First-principles data

Task: estimate the transition-state theory on optB88-vdW//r2SCAN+rVV10 result for the reaction HfCl4 → HfCl3* + Cl* at a full inhibitor layer of benzotriazole (bound by benzotriazole + OH* → C6H4N3* + H2O; 4.2 per nm²), less one molecule per cell, on a-HfO2 with a surface OH coverage of 6.7 per nm² (10 Pa gas pressure, 1.19 nm² cell) (remark: not checked against measurements; from a constrained structure, not a true saddle; one patch of a glass that a learned potential made; other bonds change too; the top may be a constrained point on the way into the layer; with estimated vibrations).
Answer: log10(k_−1/s⁻¹) for the reverse step at 250 °C 4.8

Q: What does transition-state theory on optB88-vdW//r2SCAN+rVV10 give for the reaction RuCp2 → C10H9Ru* + H* (by C-H scission; RuCp2 = bis(cyclopentadienyl)ruthenium) on bare WC(0001), ending in W (0.88 nm² cell, gas at 10 Pa) (remark: r2SCAN+rVV10 missed its lab check on sticking probabilities; a lower, reacted state exists; the saddle may be that of another motion)?
A: The log10(k_−1/s⁻¹) for the reverse step at 250 °C is -1.9 and the lg of the reactive collision probability at the surface at 250 °C is 0.0.

Q: What does transition-state theory on optB88-vdW//r2SCAN+rVV10 give for the reaction O-H* + SiMe2(NMe2)2 → O-SiMe2(NMe2)* + HNMe2 (SiMe2(NMe2)2 = bis(dimethylamino)dimethylsilane) on amorphous Al2O3 with 7.2 OH per nm² (1.11 nm² cell, gas at 10 Pa) (remark: r2SCAN+rVV10 missed its lab check on sticking probabilities; one patch of a glass that a learned potential made; the slab has a lower form)?
A: The log10(k_−1/s⁻¹) for the reverse step at 250 °C is 3.0.

Q: What does transition-state theory on optB88-vdW//r2SCAN+rVV10 give for the reaction C6H18NSi2* + H2 → SiMe3(NHSiMe3) + H* at a full inhibitor layer of hexamethyldisilazane (bound by SiMe3(NHSiMe3) → Si2C6H18N* + ½ H2; 1.9 per nm²) on bare Ru(0001) surface (10 Pa gas pressure, 1.57 nm² cell) (remark: r2SCAN+rVV10 missed its lab check on layers' densities and losses; a barrierless path may exist; a higher saddle may lie on the way)?
A: The log10(k_−1/s⁻¹) for the reverse step at 250 °C is 5.4 and the lg of the reactive collision probability at the surface at 250 °C is -4.9.

Q: What does transition-state theory on r2SCAN+rVV10 give for the reaction C8H10N* + H2 → PhNMe2 + H* at a full inhibitor layer of N,N-dimethylaniline (bound by PhNMe2 → C8H10N* + ½ H2; 2.0 per nm²) on bare W(110) surface (10 Pa gas pressure, 1.48 nm² cell) (remark: this method missed its lab check on layers' densities and losses; other bonds change too)?
A: The log10(k_−1/s⁻¹) for the reverse step at 250 °C is -2.2, the k_B T² d ln k_des/dT for the gaseous product at 250 °C is 3.58 eV, the log₁₀ of the Arrhenius prefactor for desorption of the gaseous reaction product, in s⁻¹, at 250 °C is 20.9 and the lg(k_des/s⁻¹) for gaseous product desorption, T = 250 °C is -13.5.

Task: estimate the transition-state theory on rev-vdW-DF2//r2SCAN+rVV10 result for the reaction Ru(tmm)(CO)3 → Ru(tmm)(CO)2* + CO* (Ru(tmm)(CO)3 = tricarbonyl(trimethylenemethane)ruthenium) at a full inhibitor layer of diethyl disulfide (bound by Et2S2 → 2 C2H5S*; 2.8 per nm²) on pristine (100) surface of TiN (10 Pa gas pressure, 1.78 nm² cell) (remark: not checked against measurements; with estimated vibrations).
Answer: log10(k_−1/s⁻¹) for the reverse step at 250 °C -0.6

Task: estimate the transition-state theory on rev-vdW-DF2//r2SCAN+rVV10 result for the reaction RuO4 → RuO3* + O* (opening one of the surface's Si-Si bonds, with one of its O inserted into a bond of the surface) on Si(100)-(2×1), with one Cl on each dimer atom (1.18 nm² cell, gas at 10 Pa) (remark: this method missed its lab check on sticking probabilities; a higher saddle may lie on the way; a lower, reacted state exists; a structure isn't fully relaxed; the product isn't quite the equation's).
Answer: log10(k_−1/s⁻¹) for the reverse step at 250 °C 7.7

Task: estimate the transition-state theory on optB88-vdW//r2SCAN+rVV10 result for the reaction C3H7Si* → C3H7* + Si* at a full inhibitor layer of trichloro(propyl)silane (bound by Si(nPr)Cl3 → SiC3H7* + 3 Cl*; 2.0 per nm²) on bare Mo(110) surface (A = 1.54 nm² per cell) (remark: r2SCAN+rVV10 missed its lab check on layers' densities and losses; other bonds change too; the products may lie far above their lowest places; with estimated vibrations).
Answer: log10(k_−1/s⁻¹) for the reverse step at 250 °C 8.4